Calculated properties

PET-OMat-S (machine-learned potential) gives Ni$_2$CuLa$_2$ (Immm, #71) a compression modulus of 76 GPa.
SevenNet-0 (machine-learned potential) predicts that ZnRhIr$_2$ (I$\bar{4}$m2, #119) has a compression modulus of 246 GPa.
HSE06 predicts that IrRuSc$_2$ (P4/mmm, #123) has a compression modulus of 169 GPa.
PET-OMAD-S (machine-learned potential) predicts that AuNb$_3$ (P4/mmm, #123) has a compression modulus of 169 GPa.